Calculated properties

monoclinic Ba3SrGe2Se8 in #6 was studied in DFT (PBEsol) (remark: doubtful: the cell and its end members may not have kept one structure), where its energy of mixing from Ba2GeSe4 and Sr2GeSe4 in the P21/m structure equals -2.068 meV/atom.